Calculated properties

Q: What does r²SCAN give for chromium at the Σ13 (31$\bar{4}$0)[0001] symmetric tilt boundary of hexagonal close-packed Ru (substituting for Ru 0.6 Å from the boundary plane, one solute atom per 0.83 nm²) (remark: this method missed its lab check)?
A: The segregation energy from a substitutional site in bulk Ru (negative if bound) is -0.34 eV.